Calculated properties

We ran DFT (LDA) on S3 Se1 Zr2 (P-3m1) (remark: doubtful: it includes the strain energy of another functional's geometry) and found that its formation energy from the elements is -1.8 eV per atom. When N8 Si3 Zr3 (R3) is calculated with DFT (LDA), the hole effective mass (harmonic mean over directions) is 1.665 m_e.